First-principles data

r2SCAN+rVV10 gives Bi2CdS4 [C2/m] an electron effective mass for density of states calculations of 0.55 m0, a conduction band effective density of states Nc at 300 K of 1e+19 per cm³, a spacing of the two lowest CBs of 0.13 eV, a hole effective mass mh* of 0.99 m0, a hole DOS effective mass of 2.6 m0 and an effective density of states for holes at T = 300 K of 1e+20 per cm³.

r2SCAN+rVV10 predicts that trigonal TlInSnBr₆ [P312] has a VB1–VB2 splitting of 0.82 eV.

r²SCAN gives orthorhombic V₃Cr₂Ru₃ [Immm] a ρλ product along the least favorable axis of 50.6 ×10⁻¹⁶ Ω m².

r²SCAN predicts that tetragonal MgNi₄P₃ [P4/mmm] has a principal EFG component Vzz at the Mg site of -0.50 ×10²¹ V/m², a quadrupole asymmetry parameter for magnesium of 0.00, a Mg NQCC (absolute value) of 2.39 MHz, a highest ν_NQR(Mg) of 0.718 MHz, a principal EFG component Vzz at the Ni site of -3.21 ×10²¹ V/m² and a quadrupole asymmetry parameter for nickel of 0.62.

r²SCAN predicts that rhombohedral NaAgCl₂ [R-3m] has an enthalpy of formation of -1.4 eV per atom.

HSE06 predicts that monoclinic Ba₈Mn₈O₂₁ [Pm] has a largest sphere-integrated Mn moment magnitude of 3.19 μ_B and a largest sphere-integrated O moment magnitude of 0.11 μ_B.

r²SCAN gives monoclinic Hf₂Cr₂Si₂C [C2/m] a Cr NQCC (absolute value) of 14.4 MHz, a highest ν_NQR(Cr) of 8.09 MHz, a principal EFG component Vzz at the Si site of 2.81 ×10²¹ V/m², a quadrupole asymmetry parameter for silicon of 0.33, a principal EFG component Vzz at the C site of -2.61 ×10²¹ V/m² and a quadrupole asymmetry parameter for carbon of 0.35.

HSE06 gives cubic Fe₂NiSi [F-43m] a theoretical band gap in one spin channel of 1.10 eV.

r2SCAN+rVV10 predicts that KErSnI6 [P312] has a VB1–VB2 splitting of 0.58 eV.

r²SCAN predicts that tetragonal Pd₅Ag₂Sn [I4/mmm] has a N(EF) with SOC of 0.17 per eV per atom.

r²SCAN predicts that tetragonal MgPd₄PtSb [P4/mmm] (remark: metallic, and in good metals electrons carry most of the heat) has a Pugh's ratio B/G of 2.71, a longitudinal elastic wave velocity (vl) of 4.54 km s⁻¹, a shear-wave speed cs of 2.26 km s⁻¹, a Debye sound velocity vD of 2.53 km s⁻¹, a characteristic Debye temperature Θ of 294 K and an amorphous limit of the lattice thermal conductivity of 0.77 W m-1 K-1.

r²SCAN predicts that Y2PtAgGa4 [Amm2] has a N(EF) of 0.26 per eV per atom.